formula & case & method & remark & intrinsic-atomic-orbital (IAO) charge of O (ground state) [e] \\
\hline
SiO2 film on the Si(110) substrate & O atom (bonded to 2 Si at 1.64 Å with an angle of 124°; 2.7 Å from the defect's centre; 3.6 Å into the amorphous SiO2 from the interface) at a Si dangling bond (backed by three O) with added OH (charge 0; 4.5 Å into the amorphous SiO2 from the interface) in a stack & HSE06 & one small model of the interface & -0.91 \\
orthorhombic Hf0.5Zr0.5O2(100) on amorphous SiO2 & O atom (bonded to 1 O at 1.45 Å, 1 Al at 1.98 Å and 1 Zr at 2.07 Å; bonded to the added Al; 1.6 Å into the orthorhombic Hf0.5Zr0.5O2 from the interface) at an O vacancy with 2 Al in place of Hf and Zr beside it (charge +2; 1.2 Å into the orthorhombic Hf0.5Zr0.5O2 from the interface) in a stack & HSE06 & one small model of the interface; the alloy is an ordered stand-in & -0.40 \\
HfO2/SiO2 on Si(001) & O atom (bonded to 4 Hf at 2.22 to 2.34 Å; 4.6 Å from the defect's centre; 3.3 Å into the amorphous HfO2 from the SiO2/HfO2 interface nearest the channel's upper face) at an O vacancy (charge +2; 2.7 Å into the amorphous HfO2 from the SiO2/HfO2 interface nearest the channel's upper face) in a stack & HSE06 & one small model of the interface & -0.81 \\